[r2SCAN meta-GGA] Cs4RbKSb2 in P-6m2, neutral antimony-site vacancy (V_Sb) (next to 8 Cs and 3 Rb), cell size N_atoms = 32 (remark: doubtful: the moment doesn't fit the electron count, so bands are partly filled on this k-mesh): net spin moment of the cell = 0.750 μB, largest spin moment on one atom = 0.011 μB
[PBEsol+SOC] Al2SiS in I-42d, nickel-for-aluminum substitution (Ni_Al), 1 of 32 replaced: net spin moment of the cell = 0.993 μB, largest spin moment on one atom = 0.491 μB, largest orbital moment on one atom, in size = 0.057 μB